cubic La₃Ga₅O₁₂ in Ia-3d, #230
functional: HSE
V/N: 12.7 Å3/atom

BaCuSn2 in Cmcm, (110) surface
functional: r²SCAN+rVV10
WF: 2.79 eV

orthorhombic Zr₃GeSi in Cmmm, #65
functional: r²SCAN
phonon-limited resistivity at 300 K along the most conductive direction (r2SCAN, with any spin-orbit correction): 35.49 μΩ·cm

orthorhombic PrRhIn₄ in Pmma, #51
functional: r²SCAN+rVV10
incompressibility: 86 GPa

orthorhombic VNi₂P₃ in Pnma, #62
functional: r²SCAN
width of the hyperbolic energy window: 0.00 eV
metric chroma (C*): 1
CIE 1976 lightness (L*): 77
CIELAB red–green component: 0.00
CIELAB b*: 0.9
minimum plasma energy over polarizations: 1.37 eV

AcGaO3 in Pm-3m
functional: HSE
theoretical E_gap: 4.94 eV

orthorhombic Al₅Sb₃Te₃ in Pmm2, #25
functional: DD-r²SCANH with spin-orbit coupling
theoretical E_gap: 1.67 eV

hexagonal Ba₃Al₅ in P6₃/mmc, #194
functional: r²SCAN
V/N: 29.4 Å3/atom